{"compound": "α-Al2O3", "system": "carbon substitutional on aluminum neighboring a magnesium substitutional on aluminum, charge +1, spin 1/2, about C1 symmetry, nucleus: O with 4 Al at 1.84 to 1.98 Å, 2.61 Å from the atom with the most spin", "method": "r²SCAN on HSE06 geometries", "remark": "in a test radical the isotropic part was over 25% off the all-electron value", "¹⁷O hyperfine coupling (Axx + Ayy + Azz)/3 [MHz]": -2.72, "uniaxial hyperfine constant b of the oxygen-17 nucleus (A∥ = a + 2b) [MHz]": -4.61}